Lu2AsTe (R-3m, #166)
functional: AM05
average volume per atom: 24.3 Å³ per atom

Pb2LaNbO6 (I4/m, #87)
functional: WC
electron effective mass: 0.33 m_e

BaLaPd2Sb2 (P-3m1, #164)
functional: DFT-r2SCAN
bulk resistivity × MFP, c direction: 1484 10⁻¹⁶ Ω m²

HfRuNiZn (Pmmm, #47)
functional: DFT (LDA)
average DOS within approximately ±0.2 eV of the Fermi level: 0.185 states/eV per atom
average electron speed at the Fermi level: 4.674 10⁵ m/s

InGa4P2Sb3 (R3m, #160), on the lattice of InGa4P2As3
functional: TASK
calculated bandgap: 0.29 eV

wurtzite MgTe (P63mc), -3% uniaxial strain along [11-20]
functional: DFT (LDA)
static k value: 7.8
measured: unstrained MgTe (β, wurtzite, P63mc): static permittivity 6.1

In5NP3As (Imm2), -2% uniaxial strain along [100]
functional: DFT-HSE06
calculated bandgap: 0.41 eV

KAgCdSe2 (P2/c, #13)
functional: DFT-PBEsol
bulk modulus B: 19 GPa

RhGaS (Pmn21, #31)
functional: DFT-PBEsol
remark: doubtful: the gap is so narrow that the bands may be inverted
reciprocal of the direction-averaged inverse hole effective mass: 0.268 m_e

HfNbRuN3 (P312, #149)
functional: optB86b-vdW
average volume per atom: 10.9 Å³ per atom

ordered Mg0.25Zn0.75O (R-3m, #166)
functional: DFT-r2SCAN
unit-cell parameter a: 3.012 Å
c-axis length: 29.47 Å
ρ: 6.121 g/cm3
avg. NN distance rNN: 2.122 Å

BiSeBr (bismuth selenobromide) (P63mc, #186)
functional: vdW-DF-cx
average volume per atom: 31.3 Å³ per atom